Relaxed structures from a DFT study of the reaction B-N-H* + SiH2Cl2 → B-N-SiH2Cl* + HCl (next cycle's ligand exchange; following N-H* + BCl3 → N-BCl2* + HCl and then N-BCl2* + NH3 → N-BCl(NH2)* + HCl and then N-BCl(NH2)* + NH3 → N-B(NH2)2* + HCl; the grafted B is bonded to one NH of the surface) on β-Si3N4(0001) with 6.0 NH2 and 6.0 NH per nm²

They can include metastable forms, forms that only their symmetry keeps from distorting, and reference structures, such as a clean host or a free molecule. Many lattices were held, and may come from another functional. Learned potentials proposed many of the starting structures, and made any amorphous part.

A slab (1 B, 2 Cl, 50 H, 71 N and 46 Si atoms), relaxed in r2SCAN+rVV10 with the first 60 atoms held:
170
Lattice="13.1581 0 0 -6.5791 11.3953 0 0 0 27.5" pbc="T T F"
H 10.907 0.976 6
H 6.859 1.361 6
H 1.971 1.461 6
H 4.328 4.775 6
H 0.28 5.159 6
H 8.55 5.26 6
H -2.251 8.573 6
H 6.859 8.958 6
H 1.971 9.058 6
H 4.546 1.866 6.36
H -0.657 2.727 6.36
H 9.268 3.005 6.359
H -2.033 5.664 6.36
H 5.922 6.525 6.36
H 2.69 6.803 6.359
H 4.546 9.463 6.36
H -0.657 10.323 6.36
H -3.89 10.602 6.359
N 8.772 0 7.197
Si 10.487 0.212 7.197
Si 7.731 1.378 7.197
Si 1.52 2.207 7.197
N -0.203 2.392 7.197
N 4.609 2.426 7.197
N 8.752 2.779 7.197
N 2.193 3.798 7.197
Si 3.908 4.011 7.197
Si 1.152 5.177 7.197
Si 8.099 6.006 7.197
N -1.97 6.225 7.197
N 6.376 6.19 7.197
N 2.173 6.577 7.197
N -4.386 7.597 7.197
Si -2.672 7.809 7.197
Si 7.731 8.975 7.197
Si 1.52 9.804 7.197
N -0.203 9.989 7.197
N 4.609 10.023 7.197
N -4.406 10.375 7.197
N 4.386 0 8.649
N 10.985 1.02 8.649
N 1.97 1.372 8.649
N 6.782 1.406 8.649
Si 5.059 1.591 8.649
Si -1.152 2.42 8.649
Si 9.251 3.586 8.649
N -2.193 3.798 8.649
N 4.406 4.818 8.649
N 0.203 5.205 8.649
N 8.549 5.171 8.649
Si -1.52 5.39 8.649
Si 5.427 6.218 8.649
Si 2.672 7.384 8.649
N 4.386 7.597 8.649
N -2.173 8.617 8.649
N 1.97 8.969 8.649
N 6.782 9.003 8.649
Si 5.059 9.188 8.649
Si -1.152 10.017 8.649
Si -3.908 11.183 8.649
Si 10.493 0.2 10.102
Si 7.738 1.39 10.103
Si 1.506 2.207 10.102
N -0.219 2.392 10.092
N 4.617 2.413 10.094
N 8.761 2.791 10.094
N 2.193 3.799 10.133
Si 3.914 3.997 10.101
Si 1.159 5.19 10.101
Si 8.086 6.006 10.102
N -1.963 6.212 10.093
N 6.361 6.19 10.093
N 2.181 6.592 10.093
N -4.387 7.597 10.132
Si -2.665 7.798 10.101
Si 7.738 8.987 10.102
Si 1.505 9.802 10.107
N -0.219 9.989 10.094
N 4.616 10.009 10.094
N -4.4 10.389 10.094
N 2.193 11.393 10.137
N 4.383 0.001 11.643
N 10.994 1 11.556
N 1.948 1.373 11.555
N 6.796 1.423 11.557
Si 5.076 1.585 11.556
Si -1.163 2.411 11.552
Si 9.245 3.6 11.556
N -2.194 3.799 11.642
N 4.414 4.8 11.555
N 0.215 5.223 11.555
N 8.528 5.172 11.556
Si -1.506 5.386 11.554
Si 5.418 6.206 11.555
Si 2.669 7.402 11.553
N 4.387 7.596 11.645
N -2.169 8.6 11.554
N 1.943 8.971 11.568
N 6.794 9.018 11.556
Si 5.074 9.183 11.553
Si -1.165 10.007 11.555
Si -3.913 11.197 11.555
N -0.153 2.442 12.93
N 4.555 2.449 12.935
N 8.759 2.72 12.936
N -2.022 6.248 12.933
N 6.42 6.219 12.939
N 2.201 6.5 12.931
N -0.163 10.029 12.935
N 4.55 10.043 12.933
N -4.404 10.319 12.937
Si 10.479 0.229 13.02
Si 7.719 1.367 13.026
Si 1.538 2.208 13.017
Si 3.897 4.02 13.014
Si 1.145 5.155 13.015
Si 8.115 6.005 13.02
Si -2.684 7.822 13.016
Si 7.722 8.959 13.019
Si 1.527 9.811 13.039
N 8.772 0.003 13.201
N 2.194 3.795 13.18
N 8.769 7.595 13.179
H 4.133 1.814 13.615
H 9.509 2.679 13.629
H -0.481 3.14 13.6
H -2.44 5.616 13.617
H 2.987 6.398 13.577
H 6.087 6.907 13.616
H 4.164 9.403 13.624
H -3.643 10.269 13.617
H -0.516 10.69 13.627
H 1.848 7.918 14.265
N 10.966 1.131 14.411
N 6.705 1.312 14.413
N 2.095 1.372 14.421
H 11.941 1.406 14.421
N 4.337 4.927 14.427
N 0.141 5.1 14.418
N 8.676 5.171 14.424
N -2.234 8.719 14.42
N 1.983 8.913 14.432
N 6.715 8.887 14.423
H 1.794 0.415 14.546
H 6.023 2.046 14.54
H 5.323 5.132 14.534
H -0.525 5.851 14.539
H 8.371 4.217 14.56
H -1.247 8.901 14.551
H 6.058 9.643 14.566
H 10.714 0.686 15.285
H 7.099 1.009 15.293
H 2.028 1.898 15.282
H 3.956 4.535 15.281
H 0.635 4.907 15.28
H 8.626 5.703 15.283
H -2.657 8.388 15.278
H 7.208 8.664 15.278
H 2.268 11.33 15.553
B 2.432 9.239 15.754
N 2.429 10.594 16.224
H 3.065 7.273 16.275
N 2.85 8.19 16.631
Cl -1.071 10.454 16.969
H 2.951 10.888 17.032
H 3.261 8.367 17.531
Cl 7.422 1.557 18.138
Si 0.07 11.093 18.525
H 1.165 10.149 18.793
H -0.818 11.248 19.692

A slab (1 B, 2 Cl, 50 H, 71 N and 46 Si atoms), relaxed in r2SCAN+rVV10 with the first 60 atoms held:
170
Lattice="13.1581 0 0 -6.5791 11.3953 0 0 0 27.5" pbc="T T F"
H 10.907 0.976 6
H 6.859 1.361 6
H 1.971 1.461 6
H 4.328 4.775 6
H 0.28 5.159 6
H 8.55 5.26 6
H -2.251 8.573 6
H 6.859 8.958 6
H 1.971 9.058 6
H 4.546 1.866 6.36
H -0.657 2.727 6.36
H 9.268 3.005 6.359
H -2.033 5.664 6.36
H 5.922 6.525 6.36
H 2.69 6.803 6.359
H 4.546 9.463 6.36
H -0.657 10.323 6.36
H -3.89 10.602 6.359
N 8.772 0 7.197
Si 10.487 0.212 7.197
Si 7.731 1.378 7.197
Si 1.52 2.207 7.197
N -0.203 2.392 7.197
N 4.609 2.426 7.197
N 8.752 2.779 7.197
N 2.193 3.798 7.197
Si 3.908 4.011 7.197
Si 1.152 5.177 7.197
Si 8.099 6.006 7.197
N -1.97 6.225 7.197
N 6.376 6.19 7.197
N 2.173 6.577 7.197
N -4.386 7.597 7.197
Si -2.672 7.809 7.197
Si 7.731 8.975 7.197
Si 1.52 9.804 7.197
N -0.203 9.989 7.197
N 4.609 10.023 7.197
N -4.406 10.375 7.197
N 4.386 0 8.649
N 10.985 1.02 8.649
N 1.97 1.372 8.649
N 6.782 1.406 8.649
Si 5.059 1.591 8.649
Si -1.152 2.42 8.649
Si 9.251 3.586 8.649
N -2.193 3.798 8.649
N 4.406 4.818 8.649
N 0.203 5.205 8.649
N 8.549 5.171 8.649
Si -1.52 5.39 8.649
Si 5.427 6.218 8.649
Si 2.672 7.384 8.649
N 4.386 7.597 8.649
N -2.173 8.617 8.649
N 1.97 8.969 8.649
N 6.782 9.003 8.649
Si 5.059 9.188 8.649
Si -1.152 10.017 8.649
Si -3.908 11.183 8.649
Si 10.493 0.201 10.105
Si 7.737 1.389 10.103
Si 1.503 2.206 10.103
N -0.222 2.39 10.096
N 4.617 2.413 10.093
N 8.76 2.79 10.094
N 2.192 3.798 10.134
Si 3.913 3.997 10.1
Si 1.159 5.189 10.101
Si 8.087 6.009 10.101
N -1.962 6.212 10.094
N 6.362 6.189 10.093
N 2.181 6.591 10.093
N -4.384 7.598 10.129
Si -2.663 7.799 10.104
Si 7.74 8.986 10.1
Si 1.503 9.801 10.105
N -0.22 9.988 10.096
N 4.617 10.011 10.093
N -4.4 10.389 10.093
N 2.192 11.393 10.141
Si 9.248 3.606 11.549
Si 2.674 7.4 11.55
Si 5.081 9.183 11.548
N 4.382 -0.001 11.642
N 10.985 1 11.562
N 1.944 1.372 11.556
N 6.795 1.42 11.556
Si 5.074 1.583 11.552
Si -1.167 2.407 11.558
N -2.193 3.801 11.648
N 4.413 4.8 11.555
N 0.215 5.223 11.555
N 8.533 5.178 11.554
Si -1.505 5.389 11.556
Si 5.421 6.204 11.554
N 4.391 7.596 11.645
N -2.167 8.599 11.558
N 1.946 8.97 11.565
N 6.798 9.012 11.554
Si -1.166 10.006 11.557
Si -3.915 11.197 11.555
N -0.16 2.433 12.939
N 4.543 2.443 12.928
N 8.75 2.723 12.922
N 6.421 6.216 12.94
N -2.016 6.253 12.937
N 2.207 6.494 12.927
N -0.159 10.032 12.934
N 4.564 10.054 12.919
N -4.405 10.32 12.937
Si 10.482 0.227 13.039
Si 7.71 1.371 13.029
Si 1.534 2.203 13.021
Si 3.893 4.017 13.01
Si 1.145 5.152 13.014
Si 8.118 6.005 13.021
Si -2.678 7.827 13.028
Si 7.725 8.958 13.019
Si 1.526 9.812 13.029
N 8.769 0.007 13.224
N 2.19 3.792 13.18
N -4.386 7.594 13.183
H 4.112 1.808 13.603
H -0.481 3.137 13.606
H -2.413 5.617 13.629
H 2.999 6.378 13.565
H 6.084 6.902 13.617
H -3.644 10.271 13.617
H -0.514 10.676 13.643
H 9.419 2.834 13.675
H 4.288 9.418 13.661
H 1.849 7.882 14.187
N 6.693 1.345 14.407
N 2.098 1.372 14.422
N 4.334 4.92 14.424
N 0.146 5.103 14.421
N 8.665 5.166 14.432
N -2.244 8.728 14.428
N 1.972 8.873 14.407
N 6.72 8.894 14.426
N 11.03 0.938 14.505
H 11.956 1.347 14.48
H 5.983 2.062 14.461
H 5.318 5.136 14.524
H 1.801 0.415 14.556
H 8.25 4.267 14.637
H -0.505 5.865 14.557
H -1.272 8.94 14.607
H 6.13 9.693 14.618
H 10.415 1.472 15.106
H 7.124 1.201 15.311
H 2.042 1.9 15.283
H 3.967 4.516 15.278
H 0.641 4.888 15.277
H 8.697 5.737 15.267
H -2.721 8.47 15.282
H 7.206 8.6 15.264
H 2.247 11.152 15.375
B 2.471 9.138 15.699
N 2.545 10.573 16.167
H 3.035 7.181 16.291
H 3.515 10.856 16.317
N 2.978 8.149 16.56
Cl -0.145 10.2 16.996
Cl 8.817 1.718 17.312
H 3.227 8.327 17.518
Si 1.575 11.119 17.84
H 2.544 10.258 18.576
H 7.372 0.278 18.981

A slab (1 B, 2 Cl, 50 H, 71 N and 46 Si atoms), relaxed in r2SCAN+rVV10 with the first 60 atoms held:
170
Lattice="13.1581 0 0 -6.5791 11.3953 0 0 0 27.5" pbc="T T F"
H 10.907 0.976 6
H 6.859 1.361 6
H 1.971 1.461 6
H 4.328 4.775 6
H 0.28 5.159 6
H 8.55 5.26 6
H -2.251 8.573 6
H 6.859 8.958 6
H 1.971 9.058 6
H 4.546 1.866 6.36
H -0.657 2.727 6.36
H 9.268 3.005 6.359
H -2.033 5.664 6.36
H 5.922 6.525 6.36
H 2.69 6.803 6.359
H 4.546 9.463 6.36
H -0.657 10.323 6.36
H -3.89 10.602 6.359
N 8.772 0 7.197
Si 10.487 0.212 7.197
Si 7.731 1.378 7.197
Si 1.52 2.207 7.197
N -0.203 2.392 7.197
N 4.609 2.426 7.197
N 8.752 2.779 7.197
N 2.193 3.798 7.197
Si 3.908 4.011 7.197
Si 1.152 5.177 7.197
Si 8.099 6.006 7.197
N -1.97 6.225 7.197
N 6.376 6.19 7.197
N 2.173 6.577 7.197
N -4.386 7.597 7.197
Si -2.672 7.809 7.197
Si 7.731 8.975 7.197
Si 1.52 9.804 7.197
N -0.203 9.989 7.197
N 4.609 10.023 7.197
N -4.406 10.375 7.197
N 4.386 0 8.649
N 10.985 1.02 8.649
N 1.97 1.372 8.649
N 6.782 1.406 8.649
Si 5.059 1.591 8.649
Si -1.152 2.42 8.649
Si 9.251 3.586 8.649
N -2.193 3.798 8.649
N 4.406 4.818 8.649
N 0.203 5.205 8.649
N 8.549 5.171 8.649
Si -1.52 5.39 8.649
Si 5.427 6.218 8.649
Si 2.672 7.384 8.649
N 4.386 7.597 8.649
N -2.173 8.617 8.649
N 1.97 8.969 8.649
N 6.782 9.003 8.649
Si 5.059 9.188 8.649
Si -1.152 10.017 8.649
Si -3.908 11.183 8.649
Si 10.489 0.202 10.099
Si 7.735 1.389 10.104
Si 1.504 2.208 10.102
N -0.22 2.394 10.095
N 4.614 2.413 10.092
N 8.76 2.791 10.099
N 2.191 3.799 10.13
Si 3.911 3.998 10.1
Si 1.159 5.191 10.103
Si 8.089 6.008 10.103
N -1.959 6.214 10.094
N 6.362 6.187 10.094
N 2.183 6.592 10.096
N -4.383 7.598 10.124
Si -2.664 7.798 10.102
Si 7.741 8.985 10.099
Si 1.503 9.802 10.103
N -0.22 9.988 10.096
N 4.615 10.01 10.093
N -4.402 10.39 10.093
N 2.19 11.393 10.129
N 10.985 1.007 11.55
Si 5.083 9.178 11.544
N 4.377 0 11.644
N 1.944 1.377 11.557
N 6.788 1.418 11.556
Si 5.068 1.585 11.551
Si -1.166 2.411 11.556
Si 9.251 3.61 11.556
N -2.189 3.805 11.644
N 4.411 4.797 11.556
N 0.219 5.229 11.558
N 8.539 5.183 11.556
Si -1.501 5.391 11.556
Si 5.421 6.2 11.555
Si 2.672 7.4 11.556
N 4.39 7.593 11.648
N -2.169 8.601 11.555
N 1.947 8.971 11.566
N 6.799 9.006 11.55
Si -1.169 10.009 11.555
Si -3.921 11.199 11.556
N -0.166 2.419 12.939
N 4.534 2.436 12.935
N 8.746 2.735 12.929
N 6.423 6.203 12.938
N -2.01 6.257 12.937
N 2.198 6.515 12.947
N -0.162 10.032 12.933
N 4.581 10.056 12.915
N -4.415 10.323 12.939
Si 10.483 0.223 13.012
Si 7.712 1.381 13.024
Si 1.526 2.21 13.02
Si 3.892 4.018 13.014
Si 1.14 5.162 13.025
Si 8.119 6.002 13.029
Si -2.681 7.827 13.02
Si 7.722 8.954 13.019
Si 1.527 9.832 13.016
N 8.775 0.019 13.159
N 2.188 3.799 13.178
N -4.385 7.595 13.172
H 4.054 1.806 13.583
H -0.514 3.072 13.642
H -2.403 5.619 13.629
H 2.996 6.383 13.574
H 6.079 6.873 13.627
H -3.654 10.273 13.619
H 4.332 9.428 13.672
H -0.516 10.663 13.652
H 9.28 2.962 13.761
H 1.942 7.961 14.278
N 6.737 1.329 14.447
N 2.097 1.38 14.421
H 5.908 1.911 14.377
N 4.335 4.928 14.424
N 0.142 5.098 14.427
N 8.67 5.202 14.45
N -2.247 8.73 14.424
N 6.728 8.87 14.43
N 1.983 8.967 14.449
N 11.032 0.846 14.532
H 5.327 5.093 14.546
H 1.812 0.419 14.555
H 12.036 0.992 14.565
H -0.508 5.857 14.581
H -1.267 8.908 14.596
H 6.118 9.641 14.662
H 8.28 4.326 14.771
H 10.578 1.659 14.949
H 8.846 5.803 15.243
H 7.265 1.645 15.264
H 2.055 1.905 15.284
H 3.933 4.551 15.275
H 0.625 4.852 15.282
H -2.721 8.452 15.274
H 7.2 8.527 15.256
H 1.788 11.241 15.486
B 2.637 9.349 15.642
H 3.378 11.298 15.7
H 3.709 7.582 16.038
N 2.51 10.818 16.084
N 3.511 8.519 16.355
Cl 9.041 2.365 16.597
H 3.738 8.679 17.323
Si 8.799 0.119 17.762
H 7.439 0.627 17.934
H 10.035 0.556 18.412
Cl 1.936 9.701 18.868

A slab (1 B, 2 Cl, 50 H, 71 N and 46 Si atoms), relaxed in r2SCAN+rVV10 with the first 60 atoms held:
170
Lattice="13.1581 0 0 -6.5791 11.3953 0 0 0 27.5" pbc="T T F"
H 10.907 0.976 6
H 6.859 1.361 6
H 1.971 1.461 6
H 4.328 4.775 6
H 0.28 5.159 6
H 8.55 5.26 6
H -2.251 8.573 6
H 6.859 8.958 6
H 1.971 9.058 6
H 4.546 1.866 6.36
H -0.657 2.727 6.36
H 9.268 3.005 6.359
H -2.033 5.664 6.36
H 5.922 6.525 6.36
H 2.69 6.803 6.359
H 4.546 9.463 6.36
H -0.657 10.323 6.36
H -3.89 10.602 6.359
N 8.772 0 7.197
Si 10.487 0.212 7.197
Si 7.731 1.378 7.197
Si 1.52 2.207 7.197
N -0.203 2.392 7.197
N 4.609 2.426 7.197
N 8.752 2.779 7.197
N 2.193 3.798 7.197
Si 3.908 4.011 7.197
Si 1.152 5.177 7.197
Si 8.099 6.006 7.197
N -1.97 6.225 7.197
N 6.376 6.19 7.197
N 2.173 6.577 7.197
N -4.386 7.597 7.197
Si -2.672 7.809 7.197
Si 7.731 8.975 7.197
Si 1.52 9.804 7.197
N -0.203 9.989 7.197
N 4.609 10.023 7.197
N -4.406 10.375 7.197
N 4.386 0 8.649
N 10.985 1.02 8.649
N 1.97 1.372 8.649
N 6.782 1.406 8.649
Si 5.059 1.591 8.649
Si -1.152 2.42 8.649
Si 9.251 3.586 8.649
N -2.193 3.798 8.649
N 4.406 4.818 8.649
N 0.203 5.205 8.649
N 8.549 5.171 8.649
Si -1.52 5.39 8.649
Si 5.427 6.218 8.649
Si 2.672 7.384 8.649
N 4.386 7.597 8.649
N -2.173 8.617 8.649
N 1.97 8.969 8.649
N 6.782 9.003 8.649
Si 5.059 9.188 8.649
Si -1.152 10.017 8.649
Si -3.908 11.183 8.649
Si 10.49 0.198 10.089
Si 7.735 1.389 10.105
Si 1.507 2.206 10.103
N -0.219 2.394 10.094
N 4.615 2.412 10.093
N 8.764 2.788 10.1
N 2.192 3.797 10.131
Si 3.913 3.997 10.101
Si 1.16 5.189 10.1
Si 8.087 6.006 10.106
N -1.962 6.216 10.091
N 6.36 6.187 10.095
N 2.18 6.592 10.093
N -4.387 7.597 10.126
Si -2.666 7.8 10.102
Si 7.74 8.986 10.101
Si 1.501 9.8 10.11
N -0.221 9.991 10.096
N 4.617 10.01 10.095
N -4.403 10.39 10.093
N 2.195 11.392 10.137
N 11 1.003 11.549
Si -1.166 2.428 11.546
Si 5.083 9.17 11.546
N 4.375 -0.001 11.641
N 1.928 1.367 11.561
N 6.79 1.41 11.555
Si 5.071 1.581 11.553
Si 9.244 3.606 11.562
N -2.193 3.808 11.638
N 4.406 4.796 11.556
N 0.214 5.217 11.552
N 8.533 5.177 11.561
Si -1.505 5.396 11.552
Si 5.419 6.196 11.558
Si 2.666 7.404 11.553
N 4.387 7.592 11.647
N -2.169 8.601 11.553
N 1.941 8.973 11.572
N 6.796 9.016 11.556
Si -1.168 10.008 11.558
Si -3.921 11.193 11.559
Si 10.431 0.186 12.945
N 4.536 2.44 12.928
N 8.765 2.706 12.924
N 6.418 6.198 12.941
N -2.011 6.256 12.935
N 2.2 6.498 12.926
N -0.17 10.029 12.939
N 4.557 10.036 12.932
N -4.414 10.319 12.941
Si 7.7 1.373 13.037
Si 1.529 2.202 13.026
N -0.183 2.442 12.96
Si 3.887 4.015 13.014
Si 1.143 5.159 13.014
Si 8.115 6 13.036
Si -2.681 7.828 13.02
Si 7.723 8.949 13.025
Si 1.512 9.804 13.054
N 8.762 0.003 13.185
N 2.18 3.79 13.173
N -4.384 7.593 13.163
H 4.118 1.805 13.611
H -0.444 3.232 13.564
H -2.43 5.619 13.615
H 2.986 6.393 13.571
H 6.08 6.871 13.63
H 4.149 9.384 13.601
H -3.651 10.266 13.619
H -0.516 10.681 13.647
H 9.223 2.96 13.797
H 12.025 1.448 14.127
H 1.817 7.928 14.25
N 11.149 0.961 14.422
N 6.7 1.31 14.428
N 2.067 1.366 14.428
N 4.322 4.917 14.429
N 0.137 5.084 14.41
N -2.252 8.73 14.423
N 6.729 8.843 14.422
N 1.982 8.916 14.436
H 5.982 2.024 14.45
N 8.683 5.222 14.453
H -0.54 5.823 14.544
H 1.801 0.399 14.551
H 5.312 5.098 14.551
H -1.276 8.929 14.597
H 5.99 9.501 14.609
H 8.384 4.324 14.811
H 10.513 1.618 14.972
H 11.363 0.225 15.095
H 8.907 5.83 15.228
H 7.264 1.394 15.275
H 2.022 1.882 15.296
H 3.93 4.525 15.278
H 0.62 4.872 15.274
H -2.729 8.463 15.274
H 7.154 8.5 15.272
H 3.573 7.124 15.62
B 2.783 9.111 15.626
H 2.262 11.103 15.812
N 3.516 7.999 16.116
Cl 9.26 2.409 16.245
N 2.873 10.416 16.247
H 4.007 8.007 16.993
H 11.384 0.45 17.406
Si 3.573 11.069 17.677
H 9.193 0.398 18.52
Cl 4.273 9.511 18.872

A slab (1 B, 2 Cl, 50 H, 71 N and 46 Si atoms), relaxed in r2SCAN+rVV10 with the first 60 atoms held:
170
Lattice="13.1581 0 0 -6.5791 11.3953 0 0 0 27.5" pbc="T T F"
H 10.907 0.976 6
H 6.859 1.361 6
H 1.971 1.461 6
H 4.328 4.775 6
H 0.28 5.159 6
H 8.55 5.26 6
H -2.251 8.573 6
H 6.859 8.958 6
H 1.971 9.058 6
H 4.546 1.866 6.36
H -0.657 2.727 6.36
H 9.268 3.005 6.359
H -2.033 5.664 6.36
H 5.922 6.525 6.36
H 2.69 6.803 6.359
H 4.546 9.463 6.36
H -0.657 10.323 6.36
H -3.89 10.602 6.359
N 8.772 0 7.197
Si 10.487 0.212 7.197
Si 7.731 1.378 7.197
Si 1.52 2.207 7.197
N -0.203 2.392 7.197
N 4.609 2.426 7.197
N 8.752 2.779 7.197
N 2.193 3.798 7.197
Si 3.908 4.011 7.197
Si 1.152 5.177 7.197
Si 8.099 6.006 7.197
N -1.97 6.225 7.197
N 6.376 6.19 7.197
N 2.173 6.577 7.197
N -4.386 7.597 7.197
Si -2.672 7.809 7.197
Si 7.731 8.975 7.197
Si 1.52 9.804 7.197
N -0.203 9.989 7.197
N 4.609 10.023 7.197
N -4.406 10.375 7.197
N 4.386 0 8.649
N 10.985 1.02 8.649
N 1.97 1.372 8.649
N 6.782 1.406 8.649
Si 5.059 1.591 8.649
Si -1.152 2.42 8.649
Si 9.251 3.586 8.649
N -2.193 3.798 8.649
N 4.406 4.818 8.649
N 0.203 5.205 8.649
N 8.549 5.171 8.649
Si -1.52 5.39 8.649
Si 5.427 6.218 8.649
Si 2.672 7.384 8.649
N 4.386 7.597 8.649
N -2.173 8.617 8.649
N 1.97 8.969 8.649
N 6.782 9.003 8.649
Si 5.059 9.188 8.649
Si -1.152 10.017 8.649
Si -3.908 11.183 8.649
Si 10.494 0.2 10.103
Si 7.739 1.391 10.103
Si 1.505 2.208 10.101
N -0.22 2.392 10.094
N 4.618 2.413 10.093
N 8.762 2.791 10.095
N 2.191 3.8 10.131
Si 3.914 3.998 10.101
Si 1.158 5.19 10.103
Si 8.086 6.006 10.103
N -1.961 6.212 10.095
N 6.361 6.189 10.094
N 2.181 6.592 10.094
N -4.386 7.597 10.129
Si -2.665 7.797 10.102
Si 7.738 8.987 10.102
Si 1.504 9.802 10.102
N -0.219 9.988 10.093
N 4.616 10.009 10.095
N -4.4 10.39 10.092
N 2.193 11.393 10.141
Si -1.172 10.007 11.549
N 4.381 0.001 11.635
N 10.991 1.002 11.561
N 1.947 1.376 11.554
N 6.798 1.423 11.558
Si 5.076 1.584 11.551
Si -1.164 2.412 11.554
Si 9.246 3.604 11.557
N -2.192 3.801 11.647
N 4.413 4.798 11.555
N 0.217 5.229 11.561
N 8.53 5.175 11.557
Si -1.506 5.391 11.56
Si 5.42 6.202 11.556
Si 2.674 7.399 11.551
N 4.39 7.594 11.644
N -2.168 8.598 11.556
N 1.942 8.968 11.563
N 6.797 9.02 11.554
Si 5.08 9.18 11.552
Si -3.917 11.199 11.553
N -0.154 2.44 12.933
N 4.556 2.442 12.93
N 8.761 2.72 12.936
N 6.421 6.216 12.938
N -2.02 6.253 12.943
N 2.206 6.509 12.94
N -0.167 10.043 12.926
N 4.54 10.042 12.924
N -4.408 10.326 12.934
Si 10.479 0.227 13.024
Si 7.717 1.372 13.028
Si 1.54 2.209 13.018
Si 3.905 4.015 13.017
Si 1.152 5.157 13.019
Si 8.115 6.006 13.024
Si -2.687 7.827 13.022
Si 7.722 8.964 13.025
Si 1.519 9.823 13.011
N 8.77 0.004 13.215
N 2.198 3.797 13.178
N 8.767 7.598 13.177
H 4.14 1.809 13.614
H 9.502 2.694 13.637
H -0.481 3.141 13.6
H -2.454 5.623 13.621
H 3.006 6.385 13.569
H 6.068 6.874 13.634
H -3.656 10.287 13.623
H -0.515 10.716 13.609
H 4.239 9.404 13.656
H 1.813 7.898 14.209
N 10.975 1.109 14.426
N 6.702 1.315 14.419
N 2.096 1.378 14.423
H 11.948 1.394 14.41
N 4.344 4.905 14.423
N 0.162 5.108 14.43
N 8.678 5.176 14.43
N -2.246 8.734 14.422
N 1.921 8.894 14.416
N 6.722 8.919 14.42
H 6.031 2.06 14.548
H 1.787 0.427 14.568
H 8.348 4.227 14.551
H 5.321 5.115 14.583
H -0.545 5.816 14.567
H -1.267 8.94 14.567
H 6.117 9.7 14.624
H 10.764 0.647 15.302
H 7.112 1.022 15.294
H 2.065 1.917 15.279
H 3.898 4.599 15.279
H 0.613 4.824 15.289
H 8.528 5.705 15.283
H -2.702 8.444 15.277
H 7.088 8.488 15.259
H 4.259 7.551 15.465
H 2.309 11.324 15.572
B 2.119 9.243 15.766
N 2.318 10.56 16.231
H 1.661 7.318 16.462
N 2.208 8.123 16.754
Si 4.253 7.376 16.924
Cl 6.304 6.668 17.054
H 2.465 10.815 17.192
Cl 3.376 5.652 17.726
H 1.919 8.355 17.699
H 4.42 8.494 17.871
